When V2MgO5(0 1 1) (Cmcm) (on: anion) is calculated with r2SCAN+U, the E_ads(H) on an anion is -0.72 eV. When NaAg2CuTe2 (C2/m) is calculated with r²SCAN, the calculated minimum direct energy gap is 0.24 eV. We ran r2SCAN+rVV10 on the (011) surface of Dy3Ag6Sn5 (Immm) and found that its surface energy is 1.0 J/m^2. We ran the study of adsorption in HSE06+D4 (starting from r2SCAN's structures) on the (100) surface of Na2InAlTe4 (I-4) and found that its ΔE_ads(CO) at the HSE06-D4 level is -0.35 eV.